DFT results

* reaction between surface-bound Al(CH3) and H that leaves Al and CH4 adsorbed on an Al3Ta(110) surface terminated by aluminum: harmonic transition-state theory on RPBE//rev-vdW-DF2 (remark: a lower minimum lies just before the saddle) log10 of the forward rate constant in s⁻¹ (200 °C, per site at unit coverages) -2.5, log10 of the forward rate constant in s⁻¹ (300 °C, per site at unit coverages) 0.2, log10 of the forward rate constant in s⁻¹ (400 °C, per site at unit coverages) 2.0
* interstitial F in amorphous In-Ga-Zn-O with an In:Ga:Zn atomic ratio of 10:1:1, fluoride site at q = -1, F–In bond lengths 2.14, 2.52 and 2.54 Å, E_F at the CBM, referenced to ½F2: HISS (remark: a learned potential made the glass; not checked against measurements; one site in one model) formation energy (charge -1) -3.78 eV